Computed values

With r²SCAN, we obtain for an O atom (bonded to 2 In and 1 Ga at 1.95 to 2.13 Å) in amorphous multicomponent oxide with In, Ga and Zn cations in a mole ratio of 2:3:1 (quenched structure 1, no defects) (remark: such values missed their lab check; a learned potential made the glass) a nuclear quadrupole coupling constant C_Q of ¹⁷O of 6.01 MHz and an asymmetry parameter η of the electric field gradient tensor of 0.28.

With r2SCAN-D4//ωB97X-D3(BJ), we obtain for gaseous WMe (name: methyltungsten) an electronic energy of the quartet relative to the sextet of 0.63 eV.

Calculations on CH2NC adsorbed on Al/Rh-terminated RhAl(110) with optB88-vdW//rev-vdW-DF2 (remark: the same calculation in rev-vdW-DF2 missed its lab check) yield a formation energy referenced to gas-phase CH$_{4}$, NH$_{3}$ and H$_{2}$ of 3.54 eV.

With r²SCAN, we obtain for a defect pair of gallium-site calcium and interstitial hydrogen (Ca$_{Ga}$–H$_{i}$) in hexagonal gallium(III) nitride (charge 0, Cs symmetry, local vibrational mode: the highest of 4, mainly a stretch of N-H) a Δω$_{harm}$ (H→D at the defect) of -923.3 1/cm, a ratio of harmonic wavenumbers before and after replacing the H atom in the defect with deuterium of 1.370 and a Δω$_{harm}$ (¹⁴N → ¹⁵N at an N site 1.02 Å from the defect H) of -7.2 1/cm.

Calculations on the aqueous cleavage of the Si-Ge bond of SiH2(GeH3)-GeH3 (a cluster model of SiGe) by OH⁻ with N(CH3)4⁺ (3 further explicit waters, etchant at 1 mol/L, its parts already together, associative path) with r2SCAN-D4/SMD//B3LYP-D4 (remark: this method missed its lab check; the change with temperature is unreliable; a structure keeps a stray imaginary mode; the vibrations don't confirm a saddle; ωB97M-V's barriers for Ge and SiGe are far above those from measured etch rates) yield a log10 of the per-bond transition state theory rate in s⁻¹ at 80 °C with 1 M preformed etchant complex of 3.9.

With transition-state theory on rev-vdW-DF2//r2SCAN+rVV10, we obtain for the reaction MoCl5 → MoCl4* + Cl* at a full inhibitor layer of 3-hexyne (bound by hexyne → C6H9* + ½ H2; 3.0 per nm²) on bare Pt(111) (1.67 nm² cell, gas at 10 Pa) (remark: not checked against measurements; a surface atom is drawn up, over an unknown barrier; an unconfirmed saddle; each molecule is taken to wait as the bound ion; the adsorbed precursor is ionized, so this holds only at about one per cell; the product can fall back, so it assumes a further step that takes 1 s; with estimated vibrations) a log10 of the net rate per site in s⁻¹ at 250 °C, ignoring competing reactions of -20.4, a log10 of the net rate per site in s⁻¹ at 400 °C, ignoring competing reactions of -18.8 and a log10 of the net rate per site in s⁻¹ at 550 °C, ignoring competing reactions of -17.9.

Calculations on a C atom (bonded to N and 3 C; C-N 1.49 Å, C-C 1.53 Å) of intact adsorbed SiH2(NHtBu)2 on (111)-oriented CoSi$_{2}$ with a bare surface ending in the atomic planes Si, Co, Si (surface concentration Γ = 0.91 nm⁻²) with PBEsol ΔSCF on r2SCAN+rVV10 geometries (remark: not checked against measurements; at best metastable, as a reacted form is lower; the hole is probably overscreened in this small cell) yield a core-level C 1s binding-energy shift (relative to C bonded to N and 3 C in gaseous SiH2(NHtBu)2, after adding the adsorbate-free surface's work function) of 0.04 eV.

With DD-PBE0 on HSE06 geometries, we obtain for aluminum-site iron (Fe$_{Al}$) in sapphire (aluminium oxide) (charge +1, spin 1, about C1 symmetry, nucleus: O with 1 Fe at 1.87 Å and 3 Al at 1.88 to 2.03 Å, 1.87 Å from the atom with the most spin, the lower in isotropic coupling's size of 2 such) a ¹⁷O hyperfine coupling (A$_{xx}$ + A$_{yy}$ + A$_{zz}$)/3 of -0.01 MHz, a ¹⁷O dipolar hyperfine coupling T (A∥ = a$_{iso}$ + 2T) of 5.10 MHz, an electric quadrupole interaction constant eQV_zz/h of O-17 of -5.22 MHz and an integrated spin magnetization in the atom's Voronoi volume of -0.010 electrons.

With r2SCAN-D4//PBE0-D3(BJ), we obtain for the gas-phase reaction Mo(NEtMe)6 + NH3 → Mo(NH2)(NEtMe)5 + HNEtMe (remark: not checked against measurements; the barrier from the reactants' complex may be much higher) an apparent enthalpy barrier of the single step at 298 K, relative to infinitely separated reactants of 246.8 kJ mol⁻¹.

Calculations on an O atom (bonded to 1 In, 1 Ga and 2 Zn; 2.71 Å from the defect) at interstitial H (charge -1; as H on metal; nearest metals Zn at 1.7 Å, In at 1.9 Å, Zn at 2.7 Å, In at 2.9 Å and Ga at 3.3 Å) in a-InGaZnO$_{4}$ with r²SCAN (remark: such values missed their lab check; a learned potential made the glass; usually not the lowest form at this charge; includes a lasting rearrangement of the glass) yield a nuclear quadrupole coupling constant C_Q of ¹⁷O of 2.31 MHz and an asymmetry parameter η of the electric field gradient tensor of 0.72.

With scalar-relativistic r2SCAN, we obtain for the rhenium–platinum neutral-atom pair in isolation (lowest-energy state found, separate α and β spatial orbitals) a ⟨S^2⟩ at 1 Å separation of 8.76, a ⟨S^2⟩ at 1.1 Å separation of 8.76, a ⟨S^2⟩ at 1.2 Å separation of 3.76, a ⟨S^2⟩ at 1.3 Å separation of 3.76, a ⟨S^2⟩ at 1.4 Å separation of 0.76 and a ⟨S^2⟩ at 1.5 Å separation of 0.77.

With scalar-relativistic r2SCAN, we obtain for the krypton–rhodium neutral-atom pair in isolation (lowest-energy state found, zero impact parameter, as a function of c.m. collision energy) (remark: not checked against measurements) a r$_{min}$ at 1000 eV of 0.652 Å and a r$_{min}$ at 3000 eV of 0.4659 Å.

Calculations on a surface Ir atom (bonded to 9 Ir, and to C of the adsorbate; 0.1 Å above the adsorbate-free surface's top heavy atom; one of 2 alike) beside intact adsorbed CF2 on clean (111) surface of iridium (surface concentration Γ = 0.98 nm⁻²) with PBEsol ΔSCF on r2SCAN+rVV10 geometries (remark: its lab check passed, but had no case like this) yield a BE(Ir 4f7/2) relative to the Fermi edge with single-line experimental calibration of 60.50 eV and an Ir 4f7/2 BE shift from the substrate signal of -0.30 eV.

Calculations on a-InGaZnO (In:Ga:Zn = 4:1:1) with one O atom replaced by F (4-fold O site, pre-defect In–O distances 2.05/2.18/2.26/2.46 Å) with HSE06 (relaxed in HSE06) (remark: a learned potential made the glass; not checked against measurements; one site in one model) yield a reaction energy for filling the oxygen vacancy with ½F$_{2}$ (charge state 0 → +1, Fermi level at the CBM, negative if favorable) of -4.84 eV and a reaction energy for filling the oxygen vacancy with ½F$_{2}$ (charge state +2 → +1, Fermi level at the CBM, negative if favorable) of -3.96 eV.

With rev-vdW-DF2, we obtain for BC on the Ni/Si-terminated (111) surface of NiSi a net Bader charge of the adsorbate of -2.19 e, a ΔΦ (after minus before adsorption) at one adsorbate per 1.16 nm² of 0.05 eV and an ω$_{max}$ of the adsorbate (harmonic) of 1059 1/cm.

With transition-state theory on HSE06-D3(BJ)//r2SCAN+rVV10, we obtain for the reaction O-H* + Ru(chd)(CO)3 → O-Ru(CO)3(chd·H)* (Ru(chd)(CO)3 = tricarbonyl(1,3-cyclohexadiene)ruthenium) at a full inhibitor layer of (dimethylamino)trimethylsilane (bound by SiMe3(NMe2) + H* → SiC3H9* + C2H7N; 0.7 per nm²) on methylated amorphous SiO2 (a model of SiOCH), with 2.8 Si-CH3 and 1.4 OH per nm² (1.45 nm² cell, gas at 10 Pa) (remark: not checked against measurements; from a constrained structure, not a true saddle; one patch of a glass that a learned potential made; the final products' energy is unknown; the slab may have a lower form; with estimated vibrations) a log10 of the net rate per site in s⁻¹ at 150 °C, ignoring competing reactions of -44.5, a log10 of the net rate per site in s⁻¹ at 250 °C, ignoring competing reactions of -36.5 and a log10 of the net rate per site in s⁻¹ at 350 °C, ignoring competing reactions of -31.0.

With PBEsol on r2SCAN+rVV10 geometries, we obtain for a shorted capacitor of tetragonal (P42/nmc) HfO2 (100) between Si-ended CoSi2(001) electrodes (8 cation planes thick, clamped to the polar phase's lattice, pseudocubic indices, fourfold axis in the plane along the polar phase's long axis, fluorite-type CoSi2 strained to fit the film, abrupt single-domain model) (remark: not checked against measurements; the electrode is strained by up to 5.6%; the film's middle turned polar) a relative energy (same capacitor with a polar film = 0) of -1 meV per formula unit.

With PBEsol on r2SCAN geometries, we obtain for As substituting for Ru at the unstable stacking fault for 1/3[1-100] slip on (0001) in ruthenium metal (space group P6$_{3}$/mmc) (remark: not checked against measurements; the reference site may not be converged) an E$_{seg}$ at the site nearest the fault plane, negative for binding of -0.708 eV.

Calculations on the Zn_Ru defect 1.3 Å beneath the Al-terminated (100) surface of RuAl with rev-vdW-DF2 (remark: this method missed its lab check on pure metals) yield an E$_{sub}$ (Zn replacing Ru, solid Zn and Ru as references) of 1.16 eV and a segregation energy relative to the equivalent site 4.3 Å below the surface (negative if this site is favored) of 0.77 eV.

With ωB97M-V//ωB97X-D3(BJ), we obtain for gaseous AlOBr (name: bromooxoaluminium) (remark: not checked against measurements) a vertical ionization energy of 9.98 eV, a first adiabatic ionization energy of 9.70 eV, an EA (vertical) of 0.99 eV, an adiabatic electron affinity (AEA) of 1.69 eV and a vertical detachment energy of the anion of 2.56 eV.

Calculations on the gas-phase formation of SiCl$_{4}$ and BHCl$_{2}$ from SiHCl$_{3}$ and BCl$_{3}$ via ligand exchange with ωB97M-V//ωB97X-D3(BJ) (remark: not checked against measurements) yield an enthalpy of activation at 298 K (singlet pathway, from separated reactants) of 116.1 kJ mol⁻¹.

Calculations on the reaction Cd* + F* + Hhfac(g) → Cd(hfac)* + HF(g) at a top Cd atom (originally bonded to 7 F) on CdF$_{2}$(111) surface (lateral cell area of 1.50 nm²) with r2SCAN+rVV10 (remark: not checked against measurements) yield a reaction energy of ligand uptake of -0.10 eV.

With r2SCAN+rVV10//rev-vdW-DF2, we obtain for the reaction Mo((CH3)3CN)* → Mo(CH3C(CH2)(CH3)N)* + H* on Mo/Si-terminated tetragonal MoSi2(110) (remark: this method puts whole depositions too far uphill) a reaction energy E$_{rxn}$, non-interacting separate adsorbates of 0.24 eV.

Calculations on the reaction O-H* + MoF6 → O-MoF5* + HF on amorphous Si2N2O with 1.7 NH2, 3.4 OH and 3.4 NH per nm² (1.18 nm² cell, gas at 10 Pa) with transition-state theory on HSE06-D3(BJ)//r2SCAN+rVV10 (remark: r2SCAN+rVV10 missed its lab check on sticking probabilities; includes a surface proton's move; its edge-sharing tetrahedra may be unusually reactive; one patch of a glass that a learned potential made; the slab has a lower form) yield an Arrhenius activation energy of the reaction from the adsorbed state at 250 °C of 0.78 eV and a log10 of the first-order rate constant for reaction of the adsorbed species, in s⁻¹, at 250 °C of 5.6.